Relaxed structures from a DFT study of these cases:
- a Si dangling bond (backed by two Si and one O) with added NH2 near the interface of Al2O3 on Si(001)
- a Si dangling bond (backed by two Si and one O) near the interface of Al2O3 on Si(001)

They can include metastable forms and reference structures, such as a clean host or a free molecule. Learned potentials proposed many of the starting structures, and made any amorphous part.

A periodic cell (Al54H5NO93Si104, charge +2), relaxed in r2SCAN:
257
Lattice="10.8885 0 0 0 10.8885 0 0.0498 0.3116 31.9149" pbc="T T T"
O 1.487 4.155 0.068
O 4.008 7.084 0.112
Si 8.312 2.564 0.533
Si 0.266 5.222 0.518
Si 5.073 5.901 0.512
Si 6.006 10.366 0.5
Si 10.636 0.424 0.641
Si 2.555 3.015 0.61
Si 7.725 8.695 0.62
Si 3.018 8.243 0.725
Si 6.857 1.287 1.84
Si 1.379 6.907 1.791
Si 6.783 6.925 1.831
Si 9.477 9.648 1.849
Si 9.553 4.123 1.854
Si 4.089 4.235 1.891
Si 1.383 1.48 1.951
Si 4.311 9.631 2.02
Si 5.502 2.788 3.131
Si 8.197 5.546 3.146
Si 0.021 8.265 3.146
Si 2.821 0.106 3.227
Si 8.203 0.081 3.332
Si 10.878 2.816 3.309
Si 2.706 5.572 3.255
Si 5.542 8.214 3.38
Si 6.845 4.169 4.518
Si 9.542 6.922 4.539
Si 1.401 9.619 4.53
Si 4.135 1.501 4.579
Si 1.369 4.205 4.618
Si 4.093 6.883 4.634
Si 9.557 1.45 4.662
Si 6.873 9.602 4.696
Si 5.487 5.509 5.937
Si 0.064 0.077 5.954
Si 5.473 0.12 5.976
Si 2.757 2.837 5.957
Si 8.183 2.844 5.963
Si 0.009 5.576 5.955
Si 8.24 8.243 6.009
Si 2.739 8.276 5.955
Si 1.398 1.46 7.31
Si 6.834 1.483 7.332
Si 4.119 4.19 7.309
Si 9.545 4.207 7.315
Si 1.382 6.928 7.32
Si 6.833 6.883 7.314
Si 4.098 9.637 7.315
Si 9.596 9.631 7.329
Si 2.743 0.101 8.7
Si 8.222 0.112 8.684
Si 0.022 2.825 8.679
Si 5.468 2.846 8.694
Si 2.767 5.558 8.676
Si 8.197 5.552 8.707
Si 0.048 8.288 8.711
Si 5.474 8.268 8.679
Si 4.107 1.475 10.02
Si 1.39 4.199 10.013
Si 9.552 6.948 10.037
Si 6.853 9.637 10.023
Si 9.554 1.477 10.07
Si 6.834 4.196 10.054
Si 4.121 6.911 10.053
Si 1.383 9.646 10.081
Si 5.509 0.145 11.37
Si 2.734 2.819 11.39
Si 8.165 2.829 11.448
Si 0.033 5.579 11.373
Si 5.517 5.578 11.45
Si 2.756 8.268 11.429
Si 8.201 8.293 11.443
Si 10.902 0.111 11.476
Si 4.149 4.144 12.697
Si 9.526 4.265 12.704
Si 4.169 9.666 12.677
Si 1.386 1.494 12.798
Si 6.809 1.461 12.831
Si 1.367 6.908 12.771
Si 6.886 6.939 12.844
Si 9.501 9.666 12.847
Si 2.804 5.495 14.032
Si 10.824 2.912 14.076
Si 5.519 8.406 14.129
Si 2.842 10.976 14.08
Si 5.434 2.838 14.203
Si 8.259 5.546 14.241
Si 10.868 8.255 14.174
Si 8.127 11.014 14.294
Si 4.151 6.938 15.26
Si 1.431 4.153 15.368
Si 1.416 9.662 15.368
Si 9.475 1.629 15.526
Si 6.826 4.173 15.547
Si 4.077 1.453 15.582
Si 9.583 6.926 15.668
Si 6.744 9.68 15.734
Si 0.419 0.563 16.458
Si 2.125 2.253 16.623
Si 2.673 8.128 16.634
Si 5.679 5.882 16.679
Si 0.509 5.789 16.768
Si 7.948 2.707 17.093
O 1.564 7.005 17.119
Si 7.971 8.09 17.053
Si 5.565 0.435 17.165
O 6.85 6.895 17.266
O 6.943 1.381 17.536
H 4.901 5.331 17.801
O 3.608 8.705 17.792
H 0.059 0.255 17.865
O 0.419 5.026 18.191
O 2.188 2.349 18.267
O 8.541 8.755 18.387
O 8.321 3.353 18.49
O 5.15 0.39 18.776
Al 1.613 0.866 19.344
Al 0.992 3.651 19.308
O 1.519 10.045 19.257
Al 7.013 0.878 19.483
Al 3.763 8.258 19.467
O 8.774 0.613 19.628
O 5.466 7.624 19.581
O 0.322 2.049 19.702
O 2.437 4.678 19.656
O 5.347 4.745 19.826
Al 1.151 6.073 19.8
O 7.922 5.607 19.882
O 2.26 7.488 19.988
Al 8.658 9.617 19.954
Al 6.256 6.151 20.07
O 10.699 7.248 20.097
Al 7.687 3.775 20.199
O 6.589 2.33 20.321
O 6.913 10.13 20.293
Al 0.876 8.813 20.364
Al 4.398 0.206 20.489
O 0.15 4.741 20.544
O 2.856 1.052 20.587
Al 3.868 4.45 20.618
Al 9.829 1.574 20.679
Al 9.162 6.589 20.741
O 4.29 9.387 20.722
O 10.197 9.673 20.802
Al 6.04 8.694 20.995
O 8.125 8.1 21.096
O 9.093 3.111 21.208
O 4.119 3.042 21.646
O 6.112 6.671 21.794
O 5.279 0.735 21.921
O 3.424 5.538 22.035
O 10.629 0.939 22.093
Al 2.724 2.006 22.084
Al 5.849 2.523 22.087
O 6.94 4.081 22.055
O 1.399 9.248 22.118
Al 10.521 4.402 22.195
O 1.491 3.28 22.281
O 9.108 5.662 22.274
Al 10.645 10.04 22.537
O 6.249 9.158 22.748
Al 4.674 6.499 22.784
O 7.382 1.694 22.924
Al 8.218 8.456 22.901
Al 6.7 10.952 22.935
Al 8.346 3.139 23.005
Al 2.195 4.714 23.026
Al 7.245 5.586 23.126
O 0.744 5.669 23.054
O 10.014 8.328 23.178
O 3.996 7.99 23.285
O 8.384 10.233 23.259
O 2.121 1.035 23.398
Al 2.447 8.805 23.425
O 10.091 3.157 23.515
Al 0.356 1.735 23.66
O 5.291 2.757 23.96
O 5.502 5.578 23.996
Al 10.918 7.03 23.966
O 7.673 7.162 23.976
O 7.949 4.356 24.331
Al 4.997 9.218 24.279
O 10.751 10.837 24.289
O 2.97 4.144 24.477
O 5.775 10.854 24.515
O 1.475 7.896 24.598
O 3.241 9.861 24.65
Al 4.752 4.221 24.727
Al 9.134 10.487 24.868
Al 2.203 0.471 25.145
Al 5.107 1.451 25.093
O 1.04 2.038 25.432
O 10.269 6.164 25.351
Al 8.868 5.089 25.601
O 5.715 8.315 25.641
O 3.485 1.619 25.72
Al 7.409 7.709 25.669
O 8.598 9.044 25.722
Al 2.352 3.139 25.938
O 8.541 0.611 26.195
Al 1.975 8.439 26.253
O 4.507 4.368 26.497
O 7.747 6.135 26.471
O 1.514 10.228 26.495
O 5.895 2.043 26.556
O 1.854 4.876 26.679
O 3.462 7.461 26.747
O 9.874 4.246 26.802
Al 0.264 5.754 26.915
Al 3.433 5.732 27.085
Al 7.35 1.379 27.192
O 0.766 7.518 27.187
Al 5.191 8.148 27.41
Al 8.273 9.786 27.386
Al 4.74 2.848 27.7
O 7.242 8.336 27.668
O 2.833 2.909 27.843
Al 0.504 10.94 27.799
Al 9.643 3.009 27.982
O 9.996 9.782 27.967
O 7.931 2.697 28.144
O 5.646 6.573 28.243
Al 7.607 6.648 28.193
O 10.557 1.544 28.349
O 7.086 10.906 28.257
O 4.683 9.432 28.401
Al 10.655 8.179 28.503
O 9.389 6.998 28.637
Al 1.864 4.275 28.746
O 0.436 5.29 28.683
O 4.513 1.364 28.794
O 3.303 5.349 28.862
O 5.597 3.799 28.978
O 1.875 11.113 29.023
Al 5.468 10.763 29.116
Al 2.823 1.723 29.303
O 7.921 5.285 29.32
Al 4.998 5.428 29.393
Al 7.304 3.669 29.526
Al 9.77 5.459 29.631
O 9.768 3.55 29.69
O 1.468 2.876 29.834
O 0.678 8.638 29.845
Al 10.78 2.126 30.137
Al 1.459 10.018 30.37
O 5.661 10.892 30.869
O 0.373 0.465 31.018
O 5.506 5.553 31.022
H 4.425 2.743 31.051
H 8.185 8.63 31.15
O 7.441 3.166 31.173
O 10.318 5.992 31.193
N 3.518 2.32 31.269
O 2.6 9.682 31.588
H 3.785 1.443 31.725
O 9.716 1.969 31.875

A periodic cell (Al54H5NO93Si104), relaxed in r2SCAN:
257
Lattice="10.8885 0 0 0 10.8885 0 0.0498 0.3116 31.9149" pbc="T T T"
O 1.474 4.153 0.06
O 4.007 7.088 0.103
Si 8.312 2.573 0.532
Si 0.261 5.229 0.519
Si 5.075 5.907 0.513
Si 6.002 10.374 0.5
Si 10.637 0.434 0.643
Si 2.545 3.022 0.622
Si 7.721 8.704 0.626
Si 3.018 8.243 0.732
Si 6.855 1.295 1.839
Si 1.378 6.911 1.797
Si 6.78 6.931 1.838
Si 9.478 9.657 1.85
Si 9.549 4.132 1.857
Si 4.09 4.241 1.891
Si 1.377 1.485 1.96
Si 4.308 9.639 2.02
Si 5.5 2.796 3.133
Si 0.02 8.272 3.15
Si 2.818 0.112 3.233
Si 8.194 5.554 3.152
Si 8.201 0.091 3.333
Si 10.872 2.826 3.314
Si 2.706 5.576 3.259
Si 5.538 8.226 3.382
Si 6.845 4.175 4.528
Si 9.542 6.927 4.55
Si 1.4 9.623 4.542
Si 4.135 1.506 4.586
Si 1.371 4.21 4.627
Si 4.094 6.888 4.643
Si 9.555 1.456 4.672
Si 6.874 9.609 4.705
Si 5.486 5.518 5.939
Si 0.063 0.085 5.956
Si 5.475 0.126 5.977
Si 2.756 2.843 5.959
Si 8.181 2.849 5.966
Si 0.011 5.582 5.956
Si 2.738 8.278 5.956
Si 8.238 8.251 6.011
Si 1.402 1.463 7.323
Si 6.836 1.486 7.345
Si 4.122 4.192 7.318
Si 9.548 4.21 7.324
Si 1.386 6.929 7.332
Si 6.836 6.886 7.326
Si 4.099 9.639 7.321
Si 9.599 9.635 7.339
Si 2.747 0.102 8.695
Si 8.225 0.115 8.683
Si 0.024 2.83 8.675
Si 5.468 2.852 8.692
Si 2.768 5.56 8.673
Si 8.2 5.555 8.704
Si 0.049 8.293 8.707
Si 5.474 8.273 8.675
Si 4.111 1.476 10.027
Si 1.393 4.2 10.022
Si 9.558 6.95 10.045
Si 6.855 9.637 10.03
Si 9.561 1.478 10.08
Si 6.839 4.198 10.062
Si 4.125 6.912 10.06
Si 1.388 9.646 10.089
Si 5.513 0.148 11.361
Si 2.736 2.819 11.377
Si 8.169 2.829 11.437
Si 0.037 5.585 11.365
Si 5.527 5.585 11.436
Si 2.755 8.266 11.418
Si 8.202 8.293 11.431
Si 0.021 0.113 11.469
Si 4.151 4.151 12.688
Si 9.531 4.266 12.707
Si 4.174 9.662 12.674
Si 1.394 1.495 12.805
Si 6.821 1.457 12.835
Si 1.372 6.908 12.78
Si 9.51 9.657 12.848
Si 6.894 6.943 12.851
Si 2.814 5.495 14.007
Si 10.835 2.919 14.057
Si 5.521 8.401 14.105
Si 2.845 10.97 14.061
Si 5.439 2.839 14.164
Si 8.265 5.551 14.227
Si 10.868 8.254 14.166
Si 8.141 11.013 14.279
Si 4.139 6.951 15.26
Si 1.43 4.173 15.367
Si 1.423 9.658 15.37
Si 9.489 1.64 15.524
Si 6.816 4.178 15.533
Si 4.087 1.454 15.561
Si 9.586 6.925 15.687
Si 6.753 9.666 15.726
Si 0.448 0.588 16.424
Si 2.148 2.269 16.577
Si 5.678 5.886 16.647
Si 2.664 8.123 16.615
Si 0.508 5.792 16.761
Si 7.945 2.72 17.045
Si 7.963 8.085 17.035
Si 5.578 0.423 17.104
O 1.564 7.003 17.166
O 6.843 6.885 17.295
O 6.955 1.375 17.515
H 4.883 5.339 17.763
O 3.594 8.711 17.785
H 0.129 0.301 17.851
O 2.195 2.351 18.24
O 0.418 5.029 18.207
O 8.515 8.746 18.397
O 8.279 3.354 18.47
O 5.172 0.383 18.739
Al 1.613 0.856 19.294
Al 1.06 3.631 19.253
O 1.518 10.03 19.271
Al 7.018 0.895 19.415
Al 3.739 8.276 19.45
O 8.781 0.623 19.606
O 2.502 4.679 19.586
O 5.445 7.635 19.583
O 0.342 2.055 19.686
O 5.415 4.717 19.826
Al 1.167 6.055 19.752
O 7.926 5.628 19.858
Al 8.651 9.644 19.929
Al 6.263 6.172 20.023
O 2.258 7.479 20.001
Al 7.636 3.79 20.147
O 10.699 7.217 20.091
O 6.581 2.311 20.315
O 6.908 10.169 20.304
Al 4.428 0.212 20.429
Al 0.868 8.791 20.352
O 2.881 1.052 20.528
Al 9.831 1.61 20.637
Al 3.903 4.441 20.576
O 0.284 4.685 20.579
Al 9.128 6.645 20.704
O 4.286 9.402 20.706
O 10.184 9.651 20.794
Al 6.032 8.717 20.973
O 8.093 8.124 21.086
O 9.073 3.144 21.165
O 4.132 3.043 21.619
O 6.108 6.649 21.775
O 5.237 0.742 21.922
O 6.931 4.079 22.048
O 3.412 5.505 22.011
O 10.62 0.95 22.056
Al 2.812 1.922 22.072
Al 5.85 2.518 22.064
O 1.39 9.232 22.104
Al 10.45 4.451 22.153
O 9.093 5.704 22.233
O 1.532 3.137 22.398
Al 10.655 10.053 22.514
Al 4.655 6.489 22.746
O 6.236 9.156 22.737
O 7.366 1.692 22.912
Al 8.213 8.468 22.89
Al 6.68 10.95 22.915
Al 8.329 3.14 22.974
Al 2.182 4.663 23.001
O 0.73 5.629 23.051
Al 7.224 5.598 23.096
O 10.006 8.326 23.164
O 3.988 7.99 23.253
O 8.368 10.241 23.26
O 2.183 0.915 23.354
Al 2.434 8.795 23.409
Al 0.437 1.824 23.534
O 10.074 3.187 23.455
Al 10.912 7.018 23.935
O 5.276 2.758 23.953
O 5.491 5.593 23.978
O 7.668 7.169 23.96
O 7.945 4.37 24.306
Al 4.987 9.2 24.27
O 10.781 10.831 24.255
O 2.98 4.175 24.476
O 5.734 10.849 24.493
O 1.469 7.868 24.57
Al 4.756 4.233 24.713
O 3.206 9.778 24.727
Al 9.162 10.5 24.846
Al 2.156 0.46 25.116
Al 5.081 1.448 25.08
O 1.052 2.074 25.33
O 10.262 6.17 25.334
Al 8.867 5.09 25.581
O 5.723 8.312 25.629
O 3.459 1.601 25.701
Al 7.42 7.717 25.651
O 8.607 9.055 25.705
Al 2.357 3.141 25.904
O 8.543 0.619 26.174
Al 2.006 8.471 26.198
O 5.883 2.039 26.541
O 4.521 4.376 26.487
O 7.75 6.14 26.456
O 1.483 10.25 26.493
O 1.856 4.877 26.669
O 3.474 7.463 26.732
O 9.876 4.245 26.781
Al 0.271 5.773 26.892
Al 3.437 5.735 27.064
O 0.787 7.537 27.15
Al 7.35 1.388 27.17
Al 5.196 8.151 27.396
Al 8.274 9.798 27.364
Al 4.744 2.859 27.693
O 7.25 8.344 27.651
O 2.839 2.912 27.822
Al 0.5 10.936 27.819
Al 9.645 3.015 27.968
O 9.986 9.789 27.959
O 7.93 2.707 28.125
O 5.656 6.584 28.238
Al 7.614 6.658 28.177
O 7.088 10.917 28.238
O 10.557 1.55 28.341
O 4.694 9.445 28.379
Al 10.667 8.187 28.465
O 9.402 7.005 28.607
Al 1.866 4.284 28.718
O 0.441 5.305 28.66
O 4.519 1.377 28.79
O 3.309 5.354 28.842
O 5.606 3.813 28.965
O 1.884 11.126 29.024
Al 5.474 10.772 29.111
Al 2.827 1.737 29.302
O 7.931 5.298 29.305
Al 5.002 5.44 29.387
Al 7.313 3.681 29.516
Al 9.781 5.471 29.618
O 9.771 3.563 29.67
O 1.465 2.891 29.807
O 0.691 8.665 29.799
Al 10.779 2.142 30.141
Al 1.463 10.03 30.372
O 5.668 10.893 30.859
O 0.379 0.478 31.012
O 5.508 5.567 31.014
H 4.418 2.723 31.071
O 7.453 3.174 31.158
O 10.332 6.002 31.175
H 8.175 8.642 31.152
N 3.5 2.314 31.267
O 2.6 9.673 31.58
H 3.746 1.435 31.731
O 9.722 1.983 31.858

A periodic cell (Al54H5NO93Si104), relaxed in r2SCAN:
257
Lattice="10.8885 0 0 0 10.8885 0 0.0498 0.3116 31.9149" pbc="T T T"
O 1.472 4.149 0.071
O 4.005 7.085 0.115
Si 8.31 2.57 0.544
Si 0.26 5.226 0.53
Si 5.073 5.904 0.524
Si 6.001 10.371 0.511
Si 2.543 3.018 0.634
Si 7.719 8.701 0.638
Si 10.635 0.431 0.655
Si 3.016 8.24 0.743
Si 6.853 1.292 1.85
Si 1.376 6.907 1.808
Si 6.778 6.928 1.85
Si 9.547 4.13 1.868
Si 4.088 4.238 1.901
Si 9.476 9.654 1.861
Si 1.375 1.482 1.972
Si 4.306 9.636 2.032
Si 5.498 2.793 3.144
Si 2.816 0.109 3.244
Si 8.192 5.551 3.163
Si 0.018 8.269 3.161
Si 8.199 0.087 3.344
Si 10.869 2.823 3.326
Si 2.704 5.573 3.27
Si 5.536 8.223 3.394
Si 6.843 4.171 4.539
Si 4.133 1.503 4.598
Si 1.369 4.207 4.639
Si 9.54 6.924 4.561
Si 1.398 9.62 4.553
Si 9.553 1.453 4.684
Si 4.092 6.885 4.654
Si 6.872 9.606 4.716
Si 0.06 0.082 5.967
Si 5.473 0.123 5.988
Si 2.754 2.84 5.97
Si 8.178 2.846 5.978
Si 5.483 5.515 5.95
Si 0.009 5.579 5.968
Si 8.236 8.248 6.022
Si 2.736 8.275 5.968
Si 1.4 1.46 7.334
Si 4.12 4.189 7.329
Si 9.546 4.207 7.335
Si 1.383 6.926 7.344
Si 6.834 6.883 7.338
Si 4.097 9.636 7.333
Si 6.833 1.483 7.357
Si 9.597 9.632 7.35
Si 2.745 0.099 8.707
Si 8.223 0.112 8.694
Si 0.021 2.827 8.686
Si 5.466 2.849 8.704
Si 2.766 5.557 8.685
Si 8.198 5.552 8.715
Si 0.047 8.29 8.718
Si 5.472 8.27 8.686
Si 4.109 1.473 10.039
Si 1.391 4.197 10.033
Si 6.853 9.634 10.042
Si 9.559 1.475 10.091
Si 6.837 4.195 10.074
Si 4.123 6.909 10.071
Si 9.555 6.947 10.056
Si 1.385 9.643 10.1
Si 5.511 0.145 11.372
Si 2.734 2.816 11.388
Si 8.167 2.826 11.448
Si 0.035 5.583 11.377
Si 5.525 5.582 11.447
Si 2.753 8.263 11.43
Si 8.2 8.29 11.443
Si 0.019 10.999 11.48
Si 4.149 4.148 12.699
Si 9.529 4.263 12.718
Si 4.172 9.659 12.685
Si 1.392 1.492 12.816
Si 6.819 1.454 12.847
Si 1.37 6.905 12.792
Si 6.891 6.94 12.863
Si 9.508 9.654 12.86
Si 2.812 5.492 14.018
Si 10.833 2.916 14.069
Si 5.519 8.398 14.116
Si 2.843 10.967 14.072
Si 5.437 2.836 14.175
Si 8.263 5.548 14.238
Si 10.866 8.251 14.177
Si 8.139 11.01 14.291
Si 4.137 6.948 15.271
Si 1.428 4.17 15.378
Si 1.421 9.655 15.382
Si 9.487 1.637 15.536
Si 6.814 4.175 15.545
Si 4.085 1.452 15.572
Si 9.584 6.922 15.698
Si 6.751 9.664 15.737
Si 0.446 0.585 16.436
Si 2.146 2.266 16.589
Si 2.662 8.12 16.627
Si 5.676 5.883 16.659
Si 0.506 5.789 16.772
Si 7.961 8.082 17.046
Si 5.577 0.42 17.115
Si 7.944 2.717 17.057
O 1.563 7 17.177
O 6.841 6.882 17.306
O 6.954 1.372 17.527
H 4.881 5.336 17.775
O 3.592 8.708 17.797
H 0.128 0.298 17.863
O 0.417 5.026 18.218
O 2.193 2.349 18.251
O 8.514 8.743 18.408
O 8.278 3.351 18.481
O 5.17 0.38 18.75
Al 1.612 0.853 19.305
Al 1.059 3.628 19.264
O 1.516 10.027 19.282
Al 7.016 0.893 19.427
Al 3.738 8.273 19.461
O 8.779 0.62 19.617
O 2.5 4.676 19.598
O 5.443 7.632 19.594
O 0.34 2.052 19.697
O 5.414 4.715 19.837
Al 1.166 6.052 19.763
O 7.925 5.625 19.87
Al 8.649 9.641 19.94
Al 6.261 6.169 20.035
O 2.256 7.477 20.012
O 10.697 7.215 20.102
Al 7.634 3.787 20.159
O 6.58 2.308 20.326
O 6.906 10.166 20.315
Al 4.426 0.209 20.44
Al 0.866 8.789 20.363
O 2.88 1.049 20.54
Al 9.829 1.607 20.648
Al 3.901 4.438 20.587
O 0.282 4.683 20.59
Al 9.127 6.642 20.715
O 4.285 9.4 20.717
O 10.182 9.649 20.805
Al 6.03 8.714 20.984
O 8.092 8.121 21.097
O 9.071 3.141 21.176
O 4.131 3.04 21.63
O 6.107 6.646 21.786
O 5.236 0.739 21.933
O 3.41 5.502 22.023
O 10.618 0.947 22.067
Al 2.81 1.92 22.083
Al 5.848 2.515 22.075
O 6.93 4.076 22.059
O 1.389 9.229 22.116
Al 10.449 4.447 22.164
O 9.092 5.701 22.244
O 1.53 3.135 22.408
Al 10.654 10.05 22.525
O 6.235 9.153 22.748
Al 4.654 6.486 22.758
O 7.365 1.69 22.923
Al 8.212 8.465 22.901
Al 6.679 10.948 22.927
Al 8.327 3.137 22.985
Al 2.18 4.661 23.012
O 0.729 5.627 23.062
Al 7.223 5.595 23.108
O 10.005 8.324 23.175
O 3.987 7.987 23.264
O 8.366 10.238 23.271
O 2.181 0.913 23.366
Al 2.433 8.793 23.42
Al 0.435 1.821 23.546
O 10.073 3.184 23.466
Al 10.911 7.016 23.946
O 5.275 2.756 23.964
O 5.49 5.59 23.99
O 7.667 7.166 23.971
O 7.944 4.367 24.317
Al 4.985 9.197 24.282
O 10.779 10.829 24.266
O 2.979 4.173 24.487
O 5.733 10.846 24.505
O 1.467 7.866 24.581
Al 4.755 4.23 24.725
O 3.205 9.776 24.737
Al 9.161 10.497 24.857
Al 2.155 0.457 25.127
Al 5.08 1.445 25.091
O 1.051 2.071 25.342
O 10.261 6.167 25.346
Al 8.866 5.087 25.593
O 5.722 8.31 25.64
O 3.458 1.598 25.712
Al 7.419 7.714 25.663
O 8.605 9.053 25.716
Al 2.356 3.138 25.916
O 8.542 0.616 26.186
Al 2.004 8.467 26.21
O 4.52 4.373 26.498
O 7.749 6.137 26.467
O 1.482 10.247 26.505
O 5.882 2.036 26.552
O 1.855 4.874 26.68
O 3.472 7.46 26.743
O 9.875 4.243 26.793
Al 0.269 5.77 26.903
Al 3.435 5.733 27.076
Al 7.348 1.385 27.182
O 0.785 7.534 27.161
Al 5.194 8.149 27.407
Al 8.273 9.795 27.375
Al 4.743 2.856 27.704
O 7.248 8.341 27.662
O 2.838 2.909 27.833
Al 0.499 10.933 27.829
Al 9.643 3.012 27.98
O 9.984 9.786 27.97
O 7.928 2.704 28.136
O 5.654 6.582 28.249
Al 7.613 6.655 28.188
O 7.087 10.914 28.249
O 10.556 1.547 28.353
O 4.692 9.442 28.39
Al 10.666 8.184 28.477
O 9.401 7.002 28.618
Al 1.864 4.281 28.729
O 0.439 5.302 28.671
O 4.518 1.374 28.802
O 3.308 5.352 28.854
O 5.605 3.81 28.976
O 1.882 11.123 29.035
Al 5.472 10.77 29.122
Al 2.826 1.734 29.313
O 7.93 5.295 29.316
Al 5 5.437 29.398
Al 7.312 3.678 29.528
Al 9.78 5.469 29.63
O 9.769 3.56 29.681
O 1.464 2.889 29.819
O 0.689 8.662 29.811
Al 10.778 2.139 30.153
Al 1.462 10.027 30.384
O 5.667 10.89 30.87
O 0.377 0.475 31.024
O 5.507 5.565 31.025
H 4.418 2.711 31.086
O 7.451 3.171 31.17
O 10.33 5.999 31.187
H 8.173 8.639 31.163
N 3.496 2.308 31.281
O 2.599 9.671 31.592
H 3.736 1.426 31.744
O 9.72 1.98 31.869
